Computed values

formula & symmetry & system & method & remark & result \\
\hline
tetragonal WSi2 & I4/mmm & (110) surface, 11.3 Å film & r2SCAN+SOC & - & density of states within about 0.2 eV of the Fermi level 0.383 states/eV per atom \\
Ga1 Ir2 Pb1 & P-6m2 & - & optB88-vdW & doubtful & density of states within about 0.2 eV of the Fermi level 0.434 states/eV per atom \\
Mo1 P1 & P-6m2 & (11-20) slab, slab thickness = 8.0 Å & PBE & - & density of states within about 0.2 eV of the Fermi level 0.928 states/eV per atom \\
Br1 P1 Ti2 & P-6m2 & (11-20) slab, slab thickness = 10.1 Å & vdW-DF2 & - & density of states within about 0.2 eV of the Fermi level 0.852 states/eV per atom \\
O4 Ru1 W1 & Cmmm & (010) slab, slab thickness = 13.7 Å & PBE & - & density of states within about 0.2 eV of the Fermi level 0.446 states/eV per atom \\
Au & - & (311)-oriented film, around 9 Å in thickness & r2SCAN & - & density of states within about 0.2 eV of the Fermi level 0.302 states/eV per atom \\
1T-RhTe2 & P-3m1 & (10-10) slab, slab thickness = 16.9 Å & LDA & doubtful & density of states within about 0.2 eV of the Fermi level 0.440 states/eV per atom \\
alpha-Zr & P63/mmc & (0001) surface, 10.3 Å film & PBE & - & density of states within about 0.2 eV of the Fermi level 1.573 states/eV per atom \\
As1 Ce1 Ga1 Ni2 & I4mm & (100) slab, slab thickness = 6.1 Å & r2SCAN & doubtful & density of states within about 0.2 eV of the Fermi level 1.695 states/eV per atom \\
PdAu3 & - & (111) film, about 9 Å thick, with Fe for the outermost Au & PBEsol & doubtful & density of states within about 0.2 eV of the Fermi level 0.743 states/eV per atom \\
rock-salt InP & Fm-3m & (110) surface, 7.8 Å film & PBE+SOC & - & density of states within about 0.2 eV of the Fermi level 0.350 states/eV per atom \\
CuTiO2 & R-3m & - & PBEsol & - & density of states within about 0.2 eV of the Fermi level 0.555 states/eV per atom; mean Fermi velocity 3.079 10⁵ m/s \\
PtCuAl2 & P21 & (001) surface, 9.6 Å film & PBEsol & - & density of states within about 0.2 eV of the Fermi level 0.319 states/eV per atom \\
Mo1 N2 Ti1 & P-3m1 & - & LDA & - & density of states within about 0.2 eV of the Fermi level 0.260 states/eV per atom \\
fluorite-type NiSi2 & - & (110) slab, slab thickness = 11.5 Å & PBE & - & density of states within about 0.2 eV of the Fermi level 0.261 states/eV per atom \\
Ge1 Mo1 Si1 & I4mm & (110) slab, slab thickness = 11.6 Å & PBEsol & - & density of states within about 0.2 eV of the Fermi level 0.571 states/eV per atom \\
WC-type MoN & - & (11-20) slab, slab thickness = 5.7 Å & r2SCAN & - & density of states within about 0.2 eV of the Fermi level 0.350 states/eV per atom \\
Hf1 Ir3 & - & (111)-oriented film, around 9 Å in thickness & PBE & - & density of states within about 0.2 eV of the Fermi level 1.062 states/eV per atom \\
Ag1 Cd1 & - & (11-20)-oriented film, t ≈ 8 Å, outermost Ag atoms replaced with Au & PBEsol & - & density of states within about 0.2 eV of the Fermi level 0.392 states/eV per atom \\
Hf1 Si2 Ti1 & P2_1/m & (110) slab, slab thickness = 9.0 Å & PBE & - & density of states within about 0.2 eV of the Fermi level 0.731 states/eV per atom \\
Ge1 Si3 Ta1 Ti1 & C2 & - & PBE & - & density of states within about 0.2 eV of the Fermi level 0.271 states/eV per atom \\
La1 Ni1 Zn1 & P-62m & (10-10) slab, slab thickness = 12.6 Å & LDA & - & density of states within about 0.2 eV of the Fermi level 0.797 states/eV per atom \\
Co1 Si2 & - & (110)-oriented film, around 9 Å in thickness & r2SCAN & - & density of states within about 0.2 eV of the Fermi level 0.521 states/eV per atom \\
Ge1 Sn1 & Pmma & - & PBE & doubtful & density of states within about 0.2 eV of the Fermi level 0.107 states/eV per atom \\